Computed values

| crystal | space group | method | remark | result | experimental value |
|---|---|---|---|---|---|
| Tl₄AgZn₃F₁₂ | Im3̄m | HSE06 | - | maximum absolute site-projected moment within Ag spheres 0.62 μB; maximum absolute site-projected moment within F spheres 0.10 μB | - |
| Sr3TiV2O9 | C2 | HSE06 | - | maximum absolute site-projected moment within V spheres 0.76 μB | - |
| RaCoPoO₆ | C2 | HSE06 | - | maximum absolute site-projected moment within Co spheres 0.94 μB | - |
| Fr₂NbAt₆ | I4/mmm | HSE06 | - | maximum absolute site-projected moment within Nb spheres 0.82 μB | - |
| Fr₂AlTe₃O₁₂ | R3̄m | HSE06 | - | maximum absolute site-projected moment within O spheres 0.15 μB | - |
| Tutton's salt Rb₂Ni(SO₄)₂·6H₂O | - | HSE06 | - | maximum absolute site-projected moment within Ni spheres 1.74 μB | - |
| perovskite TmCrO₃ | - | HSE06 | 4f moments left out | maximum absolute site-projected moment within Cr spheres 2.41 μB | ordered moment 2.58 μB (for Cr, 4.2 K) |
| Ni₅RhSe₈ | F4̄3m | HSE06 | - | maximum absolute site-projected moment within Ni spheres 1.18 μB; maximum absolute site-projected moment within Rh spheres 1.05 μB; maximum absolute site-projected moment within Se spheres 0.10 μB | - |